DFT results

formula & symmetry & case & functional & remark & result \\
\hline
*WOCl → *WCl + *O on t-WSi$_2$(112) (tetragonal phase, Si-terminated) & - & - & RPBE//rev-vdW-DF2 & a much lower path may exist & activation barrier from the adsorbed reactant 1.40 eV \\
gas-phase dissociative ionization e⁻ + PH2(NHtBu) → PH(NHtBu)⁺ + H + 2 e⁻ & - & - & CCSD(T)//ωB97X-D3(BJ) & not checked against measurements & thermochemical threshold energy at 0 K 9.78 eV \\
gas-phase abstraction WH2Cp2 + NH2 → WHCp2 + NH3 & - & - & transition-state theory with Eckart tunneling on ωB97M-V//ωB97X-D3(BJ) & not checked against measurements; overstated, as the saddle lies below the reactants; strong spin-orbit coupling is left out & log10 of the rate constant in cm³ molecule⁻¹ s⁻¹ (100 °C, high-pressure limit) -11.8; log10 of the rate constant in cm³ molecule⁻¹ s⁻¹ (200 °C, high-pressure limit) -11.9; log10 of the rate constant in cm³ molecule⁻¹ s⁻¹ (300 °C, high-pressure limit) -11.9; log10 of the rate constant in cm³ molecule⁻¹ s⁻¹ (400 °C, high-pressure limit) -11.9 \\
4H-SiC & P63mc & O on C's site next to O on C's site, 4H polytype, charge +1, spin 1/2, on the hexagonal site of C and the hexagonal site of C, about C1 symmetry, nucleus: O with 2 Si at 1.68 to 1.71 Å, part of the defect, 2.32 Å from the atom with the most spin & r2SCAN on HSE06 geometries & this charge is never the stable one; the sign means little, as η is near 1 & quadrupole coupling eQVzz/h of ¹⁷O 4.72 MHz \\
the gas-phase ligand exchange IrF6 + SiH2Cl2 → IrClF5 + SiH2ClF & - & - & CCSD(T)//ωB97X-D3(BJ) & not checked against measurements; strong spin-orbit coupling is left out & reaction enthalpy at 298 K -87.5 kJ/mol \\
cubic scandium trialuminide & Pm-3m & free-standing (111) slab, 1.89 nm thick,, slab of 8 atomic layers, ordered H adlayer (3.5 atoms/nm²) on the top surface, 300 K, transport along [10-1] & PBEsol on rescaled r2SCAN geometries & not checked against measurements & ballistic conductance per width (Fermi level shifted by -0.2 eV) 9.84 G₀/nm; ballistic conductance per width (Fermi level shifted by -0.1 eV) 8.83 G₀/nm; ballistic conductance per width (Fermi level shifted by +0.1 eV) 9.11 G₀/nm; ballistic conductance per width (Fermi level shifted by +0.2 eV) 9.05 G₀/nm \\
a-SiO$_2$ surface at a coverage of 4.1 OH/nm² & - & band of the antisymmetric Si-C stretch of CH3 bonded to Si (mixed with the rock of CH3 bonded to Si; skeletal bend at Si bonded to two C, N and O; one mode per cell) at the reacting site after the step O-H* + SiMe3(NMe2) → O-SiMe2(NMe2)* + CH4, 1.5 nm² surface cell & DFT-PBEsol & such values missed their lab check in r2SCAN+rVV10; one small patch, and a learned potential made the glass; the product may have lower forms & harmonic wavenumber 795 cm-1 \\
gas-phase dissociative electron attachment e⁻ + MgH(NEtMe) → MgH + NEtMe⁻ & - & - & r2SCAN-D4//ωB97X-D3(BJ) & not checked against measurements & thermochemical threshold energy at 0 K 2.20 eV \\
gas-phase reaction NbEtF4 → NbF4 + Et & - & - & a collision-limit estimate on ωB97M(2)//PBE0-D3(BJ) & not checked against measurements & log10 of an upper bound on the high-pressure rate constant in s⁻¹ (200 °C) -4.8; log10 of an upper bound on the high-pressure rate constant in s⁻¹ (300 °C) -0.6; log10 of an upper bound on the high-pressure rate constant in s⁻¹ (400 °C) 2.4 \\
interstitial sulfur atom inside an isolated WS$_2$ monolayer (2H polytype) with both in-plane lattice constants reduced by 2% & - & - & hybrid DFT (HSE06) & the same atoms are lower as another defect; the spin is unsure; such sites, shapes and spins missed their lab check & net spin moment (charge -1) 3 μB \\
amorphous Si$_3$N$_4$ with surface densities of 4.3 NH$_2$ and 4.3 NH per nm² & - & tricarbonyl(2,3-dimethylbutadiene)ruthenium adsorbed on a full inhibitor layer of butanal (bound by butanal → C4H8O*; 0.9 per nm²), surface cell area 1.16 nm² & r2SCAN+rVV10 & one patch of a glass that a learned potential made; the slab has a lower form & shortest distance from the molecule's O to the surface's H 2.29 Å; height of the precursor's Ru above the undisturbed layer's top heavy atom -1.4 Å; net Bader charge of the adsorbed molecule -0.02 e \\
a single Ru adatom on Hf(0001) & - & - & r2SCAN+rVV10 & this method missed its lab check on metal adatoms; the slab's magnetism may be an artefact & adsorption energy from the free atom (negative if bound) -6.545 eV \\
gaseous tetrakis(ethylmethylamido)titanium (Ti(NEtMe)4) & - & C atom (bonded to 3 H and N; one of 4 alike), isolated molecule & PBEsol ΔSCF on r2SCAN+rVV10 geometries & - & core-level C 1s binding energy (from the vacuum level, calibrated to one measured line) 290.61 eV; core-level C 1s binding-energy shift (relative to C bonded to 4 H in gaseous CH4) -0.23 eV \\
O on N's site in a stack of amorphous HfO$_2$ between TiN(001) electrodes & - & interface 1, electrode-side interfacial plane, coordination 5 Ti, 8.6×10^13 cm^-2 & DFT (r2SCAN) & one site in one model & length of the O atom's shortest bond, to Ti 2.05 Å; Bader charge of the O atom -1.40 e \\
polar orthorhombic (Pca21) Hf0.5Zr0.5O2 with Ge on 6.25% of the cation sites & - & clamped to the polar phase's (111) plane at -2% biaxial strain, in its own lowest orientation, one quasi-random Hf15Zr15Ge2O64 cell & DFT-PBEsol & not checked against measurements & shortest edge of the pseudocubic cell 4.976 Å; middle edge of the pseudocubic cell 5.012 Å; longest edge of the pseudocubic cell 5.228 Å \\
pristine Co(0001) & - & C atom (bonded to 3 H and Si; one of 2 alike) of intact adsorbed SiMe2(NMe2)2, adsorbed at an areal density of 1.19/nm² & r2SCAN+rVV10 & - & shortest bond length C-H 1.09 Å; longest bond length C-H 1.10 Å; bond length C-Si 1.85 Å; height above the adsorbate-free surface's top heavy atom 3.3 Å \\